Computed values

o-HfO2 (Pca2₁, polar), epitaxially strained to the (011) plane of the polar phase at 0% biaxial strain, in its own lowest-energy orientation / r²SCAN (remark: not checked against measurements) / relative energy with respect to the ferroelectric Pca2_1 film 0.0 meV per formula unit
Pca2₁ HfO2 with 6.25% Ce on the cation sites, coherent with the (001) plane of the polar phase at -3% biaxial strain, in its own most stable orientation, one SQS supercell (Hf30Ce2O64) / HSE06 on r2SCAN+rVV10 geometries (remark: not checked against measurements) / relative energy with respect to the ferroelectric Pca2_1 film -72.9 meV per formula unit